Formula  Space group  Case  Functional  Remark  Result
sulvanite Cu3NbTe4  No. 215  -  an optimally tuned hybrid (PBE-based)  -  tuned short-range exact-exchange admixture 23.4 %; spread of the WF selected for tuning 3.40 Å²
monoclinic Au2Ga2TeS3  No. 5  -  DFT (r2SCAN)  -  formation energy -0.39 eV atom⁻¹
Hf8Sn7O32N  Fmmm  (111) surface  DFT (r2SCAN)  perhaps lowered by a distortion  surface energy 0.62 J/m²
orthorhombic In5P3Te3  No. 25  -  hybrid DFT (HSE06)  -  formation energy -0.36 eV atom⁻¹
tetragonal HfZr4N5  No. 87  -  DFT (r2SCAN)  -  mean atomic volume 12.0 Å3/atom
Zr3SiO  Cmcm  (130) surface  DFT (r2SCAN)  -  surface energy 1.55 J/m²
rhombohedral Ba4Nb2WO12  No. 166  -  HSE06 with spin-orbit coupling where it matters, over all directions  -  electron effective mass m* 1.42 m_0
monoclinic YTa3N6  No. 11  -  DFT (r2SCAN)  -  density ρ 10.75 g cm⁻³; decomposition energy (negative if stable) 133 meV per atom; E_coh per atom 6.98 eV atom⁻¹
rhombohedral Ti2W2C3  No. 166  -  DFT (r2SCAN)  -  total magnetic moment per atom 0.00 μ_B/atom
hexagonal Cs6CdSe4  No. 186  -  DD-r2SCANH with spin-orbit coupling  -  offset of the lowest direct gap above the band gap computed with DD-r²SCANH 0.00 eV
Y4AsSe3  I4/mmm  -  DFT (r2SCAN)  -  shear modulus 45 GPa; tensile modulus 115 GPa
Cd2ZnSe3  Imm2  -  DFT (r2SCAN)  -  density ρ 5.48 g cm⁻³; decomposition energy (negative if stable) 9 meV per atom; E_coh per atom 2.65 eV atom⁻¹